Computed values

Calculations on a regular O atom (as a self-trapping site) near the interface of SiO2 on Si3N4 (2.5 Å into the amorphous SiO2 from interface 1, at a site bonded to 2 Si) with HSE06 hybrid DFT (remark: one site in one model; shallow levels aren't counted) yield a thermodynamically stable charge state for all Fermi levels in the gap of amorphous Si₃N₄ of 0.00 e.